Calculated properties

LDA gives LiAlPI (R3m) a unit-cell edge length a of 4.193 Å and a unit-cell parameter c of 19.45 Å. PBE+D3(BJ) predicts that Pt3TeSe5 (P3m1) has a unit-cell edge length a of 3.826 Å and a unit-cell parameter c of 14.52 Å. PBE gives AuAg2 (P-3m1) a unit-cell edge length a of 2.938 Å, a unit-cell parameter c of 7.160 Å, a mass density of 12.81 g/cc, a mean nearest-neighbor separation of 2.918 Å and a minimum nearest-neighbour distance of 2.908 Å. PBE gives Si substituting for P (next to 3 Ga and 1 In) in InGaPAs (P3m1) (25% Si) a unit-cell edge length a of 4.100 Å, a unit-cell parameter c of 13.87 Å, a ⟨dNN⟩ (dopant site, 4-fold coordination) of 2.520 Å and a change in average atomic volume of 0.397 %. PBE predicts that the point defect Ag_Ge in rutile GeO2 (1 of 8 replaced) has a unit-cell edge length a of 4.561 Å, a unit-cell parameter c of 2.927 Å, a ⟨dNN⟩ (dopant site, 6-fold coordination) of 2.043 Å and a change in average atomic volume of 4.054 %. PBEsol gives HfZrSi2 (Pmn21) a unit-cell edge length a of 3.765 Å, a cell length b of 6.887 Å, a unit-cell parameter c of 5.238 Å, a mass density of 7.968 g/cc, a mean nearest-neighbor separation of 2.578 Å and a minimum nearest-neighbour distance of 2.454 Å. PBE gives the point defect Se_S in Pb2TeS (R-3m) (-1.5% biaxial strain in the (0001) plane (cubic {111}), 25% Se substitution) a unit-cell edge length a of 4.371 Å, a unit-cell parameter c of 22.32 Å, a ⟨dNN⟩ (dopant site, 6-fold coordination) of 3.071 Å and a change in average atomic volume of 0.877 %. PBE gives Ga3SbS4 (I4/mmm) a unit-cell edge length a of 5.477 Å and a unit-cell parameter c of 10.90 Å. PBE gives N substituting for O in alpha-Al2O3 (R-3c) (1 in 24) a unit-cell edge length a of 4.823 Å, a unit-cell parameter c of 13.15 Å, a ⟨dNN⟩ (dopant site, 4-fold coordination) of 1.969 Å and a change in average atomic volume of 0.659 %. PBE predicts that W substituting for Ta in B2TaNbO8 (I-4m2) (1 in 4) has a unit-cell edge length a of 6.295 Å, a unit-cell parameter c of 5.500 Å, a ⟨dNN⟩ (dopant site, 8-fold coordination) of 2.072 Å and a change in average atomic volume of 0.106 %. r²SCAN predicts that ZrTi3O8 (Pm) has a unit-cell edge length a of 6.040 Å, a cell length b of 3.799 Å and a unit-cell parameter c of 9.193 Å. rVV10 gives the point defect Bi_Te (site 1 of 2) in a sheet of GeSb2Se2Te2 (1 of 8 replaced) a unit-cell edge length a of 4.174 Å, a vertical distance between the top and bottom atoms of 11.07 Å, a ⟨dNN⟩ (dopant site, 3-fold coordination) of 3.032 Å and a ΔA_atom/A_atom of -0.285 %. PBEsol gives a free-standing 2D crystal of Mo4SSeTe6 a unit-cell edge length a of 3.357 Å, a cell length b of 6.181 Å and a vertical distance between the top and bottom atoms of 10.53 Å. r²SCAN+rVV10 gives Ge2Sb4SeTe7 (P1) a unit-cell edge length a of 4.214 Å, a cell length b of 7.288 Å and a unit-cell parameter c of 14.12 Å. PBEsol gives TiWTa4Al18 (Cmmm) a unit-cell edge length a of 8.471 Å, a cell length b of 16.18 Å and a unit-cell parameter c of 5.398 Å. PBEsol predicts that the point defect As_S in Cd2SSe (R3m) (-3% biaxial strain in the (0001) plane (cubic {111}), 14.3% As substitution) has a unit-cell edge length a of 4.086 Å, a unit-cell parameter c of 21.42 Å, a ⟨dNN⟩ (dopant site, 4-fold coordination) of 2.545 Å and a change in average atomic volume of 0.806 %.